Simulation summary

compound	space group	case	functional	remark	result
HfZrO4	Pc	Co on the Hf site, polar orthorhombic phase, Hf and Zr in alternate (001) planes, charge -3, spin 1, about C1 symmetry, nucleus: O with 1 Hf at 1.98 Å, 1 Zr at 2.04 Å and 1 Co at 2.09 Å, 2.09 Å from the atom with the most spin	r2SCAN on HSE06 geometries	in a test radical the isotropic part was over 25% off the all-electron value	a_iso(¹⁷O) -13.7 MHz; A_dip(¹⁷O) (A∥ = A_iso + 2A_dip) -2.12 MHz
baddeleyite-type HfO2	-	Li–Sn defect pair (Li_i–Sn_Hf), charge 0, spin 1/2, about C1 symmetry, nucleus: O with 2 Hf at 2.03 to 2.13 Å, 1 Sn at 2.14 Å and 1 Li at 2.22 Å, 2.14 Å from the atom with the most spin	DD-PBE0 on HSE06 geometries	this charge is never the stable one	a_iso(¹⁷O) -68.4 MHz; A_dip(¹⁷O) (A∥ = A_iso + 2A_dip) -10.4 MHz; spin density integrated over the atom's Voronoi cell 0.067 electrons
α-quartz SiO2	P3221	Hf on Si's site next to P on Si's site, charge 0, spin 1/2, about C1 symmetry, nucleus: O with 1 Si at 1.62 Å and 1 P at 1.65 Å, 1.65 Å from the atom with the most spin	DD-PBE0 on HSE06 geometries	this charge is never the stable one	a_iso(¹⁷O) -182 MHz; A_dip(¹⁷O) (A∥ = A_iso + 2A_dip) -21.9 MHz; e²qQ/h for ¹⁷O -6.59 MHz; spin density integrated over the atom's Voronoi cell 0.141 electrons
monoclinic ZrO2	P21/c	Mg on Zr's site next to Si on Zr's site, charge -1, spin 1/2, about C1 symmetry, nucleus: O with 1 Si at 1.60 Å, 1 Zr at 2.10 Å and 1 Mg at 2.18 Å, 2.7 Å from the atom with the most spin	DD-PBE0 on HSE06 geometries	this charge is never the stable one	a_iso(¹⁷O) -5.29 MHz; A_dip(¹⁷O) (A∥ = A_iso + 2A_dip) -5.34 MHz; e²qQ/h for ¹⁷O -3.03 MHz; spin density integrated over the atom's Voronoi cell 0.028 electrons
θ-Al2O3	C2/m	Mg on Al's site next to Si on Al's site, charge +1, spin 1/2, on the Al site with 4 O at a mean 1.77 Å and the Al site with 6 O at a mean 1.93 Å, about C1 symmetry, nucleus: O with 3 Al at 1.77 to 1.90 Å, 3.09 Å from the atom with the most spin	r2SCAN on HSE06 geometries	HSE06, which gave the structure, may spread the hole too far; in a test radical the isotropic part was over 25% off the all-electron value	a_iso(¹⁷O) -6.24 MHz; A_dip(¹⁷O) (A∥ = A_iso + 2A_dip) -7.25 MHz
anatase TiO2	I41/amd	H–Mg defect pair (H_i–Mg_Ti), charge 0, spin 1/2, about Cs symmetry, nucleus: O with 2 Ti at 2.06 Å and 1 Mg at 2.18 Å, with the most spin	PBEsol on HSE06 geometries	this charge is never the stable one	a_iso(¹⁷O) -26.6 MHz; A_dip(¹⁷O) (A∥ = A_iso + 2A_dip) -103 MHz; e²qQ/h for ¹⁷O -11.1 MHz; spin density integrated over the atom's Voronoi cell 0.711 electrons
cubic Y2O3	Ia-3	O–O defect pair (O_i–O_i), charge -1, spin 1/2, about C1 symmetry, nucleus: O with 4 Y at 2.22 to 2.29 Å, 2.78 Å from the atom with the most spin	r2SCAN on HSE06 geometries	this charge is never the stable one; in a test radical the isotropic part was over 25% off the all-electron value	a_iso(¹⁷O) -7.04 MHz; A_dip(¹⁷O) (A∥ = A_iso + 2A_dip) -6.05 MHz